Within PW6B95-D3(BJ)//ωB97X-D3(BJ), the post-reaction complex of the ligand exchange NbBr5 + Al(CH3)2Cl → NbBr4Cl + Al(CH3)2Br in the gas phase (total electron spin 0) (remark: not checked against measurements) is found to have a 298 K enthalpy referenced to the isolated reactants of -90.3 kJ/mol.
the reactant complex of the gas-phase abstraction TaBr5 + SiH3 → TaBr4 + SiH3Br (doublet) was studied in ωB97M-V//ωB97X-D3(BJ) (remark: not checked against measurements; strong spin-orbit coupling is left out), where its 298 K enthalpy referenced to the isolated reactants equals -17.6 kJ/mol.